Calculated properties

Task: estimate the r²SCAN+U and HSE06 result for Fe$_{2}$ScSnO$_{6}$ in P1, #1.
Answer: high-frequency relative permittivity 4.59, lattice contribution to the static dielectric constant 11.2, optical refractive index 2.14, linear birefringence 0.067, sub-bandgap reflectance 0.132 and electronic polarizability 14.7 Å³ per formula unit

Q: What does HSE06+SOC give for holes in KSbF6 in P42/mcm (remark: The holes are so heavy that they may hop rather than move in bands, which the calculation assumes)?
A: The absolute Seebeck coefficient S(T = 300 K) at doping level N = 1e+18 cm⁻³ is 802 μV/K, the absolute Seebeck coefficient S(T = 300 K) at doping level N = 1e+19 cm⁻³ is 604 μV/K, the absolute Seebeck coefficient S(T = 300 K) at doping level N = 1e+20 cm⁻³ is 406 μV/K and the absolute Seebeck coefficient S(T = 300 K) at doping level N = 1e+21 cm⁻³ is 215 μV/K.

Q: What does r2SCAN meta-GGA give for CuMgO₂ in I4₁/amd (at T = 300 K)?
A: The cubic-to-harmonic force ratio in percent at classical thermal displacements is 17, the four-phonon percentage of the total scattering rate of heat-carrying phonons is 5 and the coherence contribution to lattice thermal conductivity in percent is 4.

Task: estimate the r2SCAN meta-GGA result for sillimanite (Al$_{2}$SiO$_{5}$) (temperature: 600 K).
Answer: κ$_{ph}$ 8.9 W/(m K), phonon thermal conductivity of the isotopically pure crystal 9.0 W/(m K), phonon thermal conductivity for a grain size of 100 nm 6.9 W/(m K), lattice heat diffusivity 2.6 mm²/s, C$_{V}$ per unit volume 3.43 MJ/(m³ K) and heat-capacity-weighted anharmonic linewidth (% of frequency) 2.0